First-principles data

Compound  Space group  Functional  Result
La2NpZrN4  P2/m, no. 10  r2SCAN meta-GGA  net magnetic moment μ 0.00 μB per atom
MgNiAl3  Pnma  r2SCAN meta-GGA  Ni quadrupolar coupling constant CQ (absolute value) 5.64 MHz; highest pure quadrupole resonance frequency of nickel 2.84 MHz
Ca3P2S8  P-3m1, no. 164  r2SCAN meta-GGA  3p orbital population per P atom (occupied states) 2.8; 3p orbital population per S atom (occupied states) 4.8; VBM-referenced center of mass of the occupied S 3p partial DOS -2.66 eV
La2Pd21Si6  Fm-3m, no. 225  r2SCAN meta-GGA  principal EFG component Vzz at the La site 0.00 ×10²¹ V/m²; principal EFG component Vzz at the Si site 1.95 ×10²¹ V/m²; quadrupole asymmetry parameter for silicon 0.00